DFT results

With PBEsol, we obtain for Y<sub>2</sub>Ni<sub>4</sub>AlSi<sub>3</sub> in P-4m2 a formation energy of -0.9 eV atom⁻¹.
With LDA, we obtain for Ir<sub>5</sub>Al<sub>6</sub> in Immm (remark: doubtful: it includes the strain energy of another functional's geometry) a formation energy of -0.9 eV atom⁻¹.
Calculations on InGeTe<sub>3</sub> in P-31m with r²SCAN (remark: doubtful: it includes the strain energy of another functional's geometry) yield a formation energy of -0.3 eV atom⁻¹.
Calculations on LaScGeN2O2 in P3m1 with HSE06 yield a formation energy of -1.7 eV atom⁻¹.
Calculations on Ag2CuIn2 in I4/mmm with SevenNet-0 (machine-learned potential) yield a formation energy of 0.0 eV atom⁻¹.
With r²SCAN, we obtain for Fe<sub>3</sub>Co<sub>3</sub>Ni<sub>4</sub> in P3m1 a formation energy of 0.0 eV atom⁻¹.
Calculations on SrO<sub>6</sub>Br<sub>2</sub> in C2/c with HSE06 yield a formation energy of -0.6 eV atom⁻¹.
With r²SCAN, we obtain for MgMnCo<sub>2</sub> in R-3m (remark: doubtful) a formation energy of 0.1 eV atom⁻¹.
Calculations on Al<sub>4</sub>Te<sub>3</sub>O<sub>3</sub> in Cm with PBEsol yield a formation energy of -1.5 eV atom⁻¹.
Calculations on URu3B2 in P6/mmm, no. 191 with MS-B86bl yield a formation energy of -0.4 eV atom⁻¹.
With r2SCAN+D3(BJ), we obtain for V<sub>3</sub>S<sub>2</sub>Se<sub>4</sub> in P3m1 a formation energy of -0.9 eV atom⁻¹.
With HSE06, we obtain for CaPdP in Pmc2<sub>1</sub> a formation energy of -1.2 eV atom⁻¹.
Calculations on Nb4Se3S5 in Cm (Cm order with 58% unlike pairs) with rev-vdW-DF2 (remark: doubtful: it includes the strain energy of another functional's geometry) yield a formation energy of -1.1 eV atom⁻¹.
Calculations on Ba<sub>2</sub>CdSeO<sub>6</sub> in Fm-3m with SCAN yield a formation energy of -2.0 eV atom⁻¹.
With PBEsol, we obtain for ScBiS3 in P-1 (P-1 order with 58% unlike pairs) a formation energy of -1.1 eV atom⁻¹.
Calculations on LaIrCoSi<sub>2</sub> in I-4m2 with LDA yield a formation energy of -0.9 eV atom⁻¹.